Pd2CuAu (P3m1), on the lattice of Pd2CuIn / optB88-vdW (remark: doubtful) / density of states within about 0.2 eV of the Fermi level 0.799 states/eV per atom
Cu3Au-type NbIr3 / revPBE / density of states within about 0.2 eV of the Fermi level 0.409 states/eV per atom / mean Fermi velocity 5.936 10⁵ m/s / shear modulus (Hill average) 198.0 GPa / Young's modulus (Hill average) 490.1 GPa / elastic constant C11 506.2 GPa / elastic constant C12 214.0 GPa